Simulation summary

Calculations on the Mn-Fe-Ni compound Mn5Fe2Ni3 (No. 123) with GGA-PBEsol yield a density of states within about 0.2 eV of the Fermi level of 0.959 states/eV per atom, a spin polarisation near the Fermi level of 15.60 % and a largest spin moment on one atom of 3.382 μB.